First-principles data

Crystal & Space group & Method & Mean electron mass [electron masses] \\
\hline
SrHOI & P6$_{3}$mc, hexagonal & DFT (LDA) & 0.31 \\